When cubic LiBa2RuO6 (space group Fm-3m, no. 225) is calculated with PBEsol, the mean atomic volume is 12.7 A^3/atom. When hexagonal Sc6ZnSe2 (space group P-62m, no. 189) is calculated with PBEsol, the mean atomic volume is 19.5 A^3/atom. We ran HSE06+D3 on monoclinic C7H5P (space group Pc, no. 7) (+1% axial strain in the [010] direction) and found that its mean atomic volume is 12.5 A^3/atom. When trigonal Cr2PdTe6 (space group P-31m, no. 162) (at 2 GPa) is calculated with MS-B86bl, the mean atomic volume is 24.3 A^3/atom.